DFT results

revPBE predicts that AlN (+1.6% uniaxial strain along [0001], other dimensions held) has a hole conductivity effective mass (directional harmonic mean) of 0.743 m_e.

PBE+D3(BJ) gives hexagonal SiO2 (P6_222) (+2% biaxial strain in the (11-20) plane) (remark: doubtful) a hole conductivity effective mass (directional harmonic mean) of 2.607 m_e.

DFT (PBE) predicts that Zn2SnGeO6 (R3) (remark: doubtful) has a hole conductivity effective mass (directional harmonic mean) of 2.745 m_e.

TPSS gives hexagonal MoSeTe (P6_3mc) a hole conductivity effective mass (directional harmonic mean) of 1.142 m_e.

DFT (PBE) gives K2MgHfO4 (C2/m) (-1% uniaxial strain along [001]) (remark: doubtful) a hole conductivity effective mass (directional harmonic mean) of 2.041 m_e.

DFT-LDA gives orthorhombic Ga3PAs2 (Pmm2) (+2% biaxial strain in the (100) plane) a hole conductivity effective mass (directional harmonic mean) of 0.073 m_e.

TPSS predicts that ZnSO4 (I-4) (remark: doubtful) has a hole conductivity effective mass (directional harmonic mean) of 4.143 m_e.

DFT (PBEsol) gives monoclinic PbCdS2O6 (Pm) a hole conductivity effective mass (directional harmonic mean) of 1.587 m_e.

DFT (PBEsol) gives rhombohedral InGa2Al2N5 (R3m) (-1.5% uniaxial strain along [1-100]) a hole conductivity effective mass (directional harmonic mean) of 0.613 m_e, a strain energy per atom of 2.114 meV/atom and an applied uniaxial stress (σ > 0 for tension) of -3.687 GPa.

As measured, AgBr (Fm-3m) has a hole mass of 0.79 m_e (single crystal, polaron mass; one of two values from band anisotropy, cyclotron resonance). r2SCAN+D3(BJ) predicts that rock-salt AgBr has a hole conductivity effective mass (directional harmonic mean) of 0.558 m_e.

PBEsol+D3(BJ) gives alpha-LiAlO2 (-0.75% biaxial strain in the (0001) plane) (remark: doubtful) a hole conductivity effective mass (directional harmonic mean) of 1.661 m_e.

DFT (PBE) gives BaSnP2O8 (C2/m) (-4.5% uniaxial strain along [010]) (remark: doubtful) a hole conductivity effective mass (directional harmonic mean) of 1.963 m_e.

DFT (PBEsol) gives tetragonal BaZrO2Cl2 (P4mm) (remark: doubtful) a hole conductivity effective mass (directional harmonic mean) of 1.484 m_e.

PBE+D3 predicts that Ga5AlN6 (R3) has a hole conductivity effective mass (directional harmonic mean) of 0.448 m_e.

vdW-DF gives rhombohedral InAlO3 (R3m) a hole conductivity effective mass (directional harmonic mean) of 2.574 m_e.

GLLB-SC predicts that Al4P2AsSb (Pmm2) (at 1.5 GPa) has a hole conductivity effective mass (directional harmonic mean) of 0.388 m_e.